First-principles data

With r2SCAN+rVV10, we obtain for ThBiSb (I4/mmm, tetragonal) a formation enthalpy of -0.81 eV atom⁻¹.
Calculations on LiSi₃As₃ (Pbam, orthorhombic) with r2SCAN+rVV10 yield a mass per unit volume of 3.31 g/cm3, an energy relative to competing phases of 17 meV per atom and a cohesive energy per atom of 3.85 eV atom⁻¹.